crystal & case & functional & remark & S(attacked)–S(leaving) distance [angstrom] & S···Br separation of the attacked centre and the guest molecule's Br [angstrom] & distance of the transferred hydrogen atom from the molecule's bromine atom [angstrom] & leaving S–transferred H separation [angstrom] \\
\hline
amorphous phase of GeS2 & reaction S-S + HBr → S-Br + H-S of one molecule with one S-S bond, at one 2.06 Å bond picked for a low product, with the attacked S bonded to 1 S and 1 Ge, and the leaving S to 1 S and 1 Ge at an angle of 114° to the bond, with the molecule beside it, before it reacts & r2SCAN+rVV10 & a learned potential made the glass & 2.06 & 3.68 & 1.43 & 5.83 \\